DFT results

IrTlCs2Cl6 (Fm-3m, No. 225), element: Cs | r²SCAN, harmonic | one-dimensional root-mean-square displacement of cesium at 298 K from r2SCAN: 0.197 Å